Calculated properties

## 4H-SiC:Pb (P63mc, [Pb] = 3.0×10²¹ cm⁻³, 6.25% of Si sites), periodic array of neutral dopants, site beside 4 C (hexagonal), at the undoped r2SCAN lattice, site symmetry 3m, no spin-orbit coupling
LAK on r²SCAN geometries results
remark: not checked against measurements; another form is close in energy, and other methods may prefer it
doping-induced shift of the lowest level of the split conduction band edge: -0.154 eV
spectral weight of the lowest level of the split conduction band edge: 22 %
E(2nd-lowest split CBM level, doped) − E_CBM(undoped): 0.082 eV
spectral weight of the second-lowest CBM-derived level: 32 %
doping-induced shift of the third-lowest sublevel of the split conduction band edge: 0.382 eV
share of spectral weight in the third-lowest sublevel of the split CBM: 28 %

## adsorbate-free Al (111) facet, surface Al atom (bonded to 9 Al, and to Mo of the adsorbate; 0.1 Å below the adsorbate-free surface's top heavy atom) beside intact adsorbed MoCl5, coverage 0.91 per nm²
r²SCAN+rVV10 results
remark: may be in another magnetic state
d_min(Al–Al): 2.71 Å
length of the longest aluminum–aluminum bond: 2.89 Å
Al–Mo bond length to the adsorbate: 2.75 Å

## an N vacancy near the interface of SiO2 on the polar faces of Al0.25Ga0.75N, 5.9 Å into the Al0.25Ga0.75N from interface 2, the N face, (000-1), of Al0.25Ga0.75N against SiO2, at a site bonded to 2 Al + 2 Ga
DFT-HSE06 results
remark: one site in one model; a metastable level; not converged with the cell's size; an unsure charge correction; this method missed its lab check; includes rebonding
vertical transition level relative to the valence band maximum of Al₀.₂₅Ga₀.₇₅N, q = +2 → +1: 2.19 eV
lattice relaxation energy following the vertical +2 → +1 transition: 1.13 eV
vertical transition level relative to the valence band maximum of Al₀.₂₅Ga₀.₇₅N, q = +1 → +2: -0.24 eV
lattice relaxation energy following the vertical +1 → +2 transition: 1.31 eV
mass-weighted structural difference between the equilibrium geometries in charge states +2 and +1: 13.5 amu^½ Å

## amorphous In-Ga oxide (In:Ga = 3:1), In atom (bonded to 5 O at 2.11 to 2.22 Å), defect-free, quenched sample 6
r²SCAN with semicore states results
remark: such values missed their lab check, which had only other elements; a learned potential made the glass
nuclear quadrupole interaction constant C_Q(¹¹⁵In): 232 MHz

## non-crystalline In–Ga–Zn oxide with [In]:[Ga]:[Zn] = 4:1:1, In atom (neighbours O at 2.05, 2.09 and 2.14 Å; nearest metal Zn at 3.14 Å; 1.86 Å from the defect) with the most spin in its sphere at an O vacancy with one H 4.2 Å away (charge 0; as H on metal; the missing O was bonded to 1 In and 2 Ga; the metals nearest to the vacant site are In at 1.9 Å, Zn at 2.0 Å, In at 2.4 Å, In at 2.5 Å and Ga at 3.4 Å)
DFT-r2SCAN results
remark: a learned potential made the glass; the structure isn't a minimum in HSE06; this form is never the stable one in HSE06
s-orbital spin population in the atom's PAW sphere: 0.113 electrons
p contribution to the atom's net spin in its projector augmented-wave (PAW) sphere: 0.093 electrons
spin-up minus spin-down d occupation in the atom's PAW sphere: -0.001 electrons

## reconstructed hydroxylated hexagonal La₂O₃(0001) (OH-terminated) with 2.5 OH/nm² replaced by Cl, reaction OH(surface) + HCl(g) → Cl(surface) + H2O(g), 1.20 nm² cell
RPBE//r²SCAN+rVV10 results
remark: not checked against measurements; a rebuilt layer, which a real surface needn't reach
mean differential reaction energy over the range from zero to this coverage: -1.05 eV
average reaction energy from 0.8 per nm² to this coverage: -1.05 eV

## isolated F adatom on a 1T-PtS₂ monolayer
r²SCAN+rVV10 results
distance to the closest S atom at the transition state for the easiest surface hop: 2.22 Å
transition-state height above the clean surface's topmost atom, for the lowest-barrier hop: 1.29 Å
q_Bader(TS), lowest-barrier hop: -0.52 e
magnitude of the adatom's Hirshfeld magnetic moment (spin only) at the easiest hop's transition state: 0.28 μ_B

## non-crystalline In–Ga–Zn oxide with [In]:[Ga]:[Zn] = 1:1:2, mean spectrum of 8 random O atoms, defect-free, quenched sample 6, 1 eV broadening, energy scale calibrated to ZnO's measured peak
r²SCAN with half a core hole results
remark: such values missed their lab check; a learned potential made the glass
O K-edge XANES onset energy at σ = 0.25 Mb: 531.88 eV
centre of gravity of the oxygen K-edge X-ray absorption spectrum over 528–548 eV: 538.87 eV
1st peak energy in O K-XANES (of 2 peaks): 535.1 eV
energy of the 2nd of 2 peaks in the O K-edge XANES: 537.5 eV

## vacant O site in amorphous In–Ga–Zn oxide (In:Ga:Zn = 5:1:3), 168-atom sample no. 2
HSE06 (relaxed in HSE06) + transition-state theory with r²SCAN prefactors results
remark: a learned potential made the glass; not checked against measurements; corrected for the glass's own relaxation
activation energy of the defect's diffusivity at charge +2, 100 to 400 °C: 1.35 eV
log10 of the pre-exponential factor of the diffusion coefficient in cm²/s, q = +2, from 100 to 400 °C: -0.8

## H interstitial in amorphous In-W-O (In:W = 5:1), charge 0, with H bonded to In at 1.92 Å, In at 2.39 Å, and 1.92 Å from the nearest O
DFT-r2SCAN results
remark: a learned potential made the glass
H Bader charge: -0.13 e

## TaN/o-Hf₀.₅Zr₀.₅O₂/TaN stack in short circuit ((001)-oriented Pca2_1 film, Ta-terminated (111) electrodes), 8 cation planes thick, ordered alloy, rock-salt TaN strained to fit the film, abrupt single-domain model, polarization counted from cubic fluorite, with 1 O added for each outermost cation at its top interface, polarized toward the top interface, at the interface that the polarization points away from
r²SCAN+rVV10 results
remark: not checked against measurements; an electrode reconstructed
Zr(film)–Ta(electrode) contacts per unit interface area: 13.9 per nm²
min. contact length (film Zr to electrode Ta): 2.94 Å
average length of interfacial contacts between Zr atoms of the film and Ta atoms of the electrode: 3.45 Å

## tetragonal germania, Ge-site Ca (CaGe)
DFT-HSE06 results
Ca–O nearest-neighbour bond length for charge 0: 2.10 Å
Ca off-site displacement, q = 0: 0.00 Å
Ca–O nearest-neighbour bond length for charge -1: 2.10 Å
Ca off-site displacement, q = -1: 0.08 Å
Ca–O nearest-neighbour bond length for charge -2: 2.11 Å
Ca off-site displacement, q = -2: 0.00 Å